Calculated properties

The complex formed by a Mg-on-Si substitution and a B-on-Si substitution (MgSi–BSi) in 4H-SiC [P63mc] (4H, charge state -1, S = 1, kk configuration on the Si sublattice, approx. C1 symmetry) was studied in PBEsol on HSE06 geometries (remark: the ground state is unsure), where its total boron spin population equals 0.01 electrons, its total carbon spin population equals 1.76 electrons, its total magnesium spin population equals 0.09 electrons and its total silicon spin population equals 0.14 electrons.